r2SCAN+rVV10 run on α-cristobalite SiO₂(101) with a single-silanol density of 4.9 nm⁻², band of the symmetric C-H stretch of CH3 bonded to N (2 modes per cell) at the reacting site after the step O-HfCl3* + Me2NNH2 → O-HfCl2(NHNMe2)* + HCl (earlier: HfCl4 binds at O-H and loses Cl as HCl), 1.6 nm² cell (remark: not checked against measurements; the product may have lower forms) finished: per-cell infrared absorption intensity for light polarized normal to the surface = 33 km/mol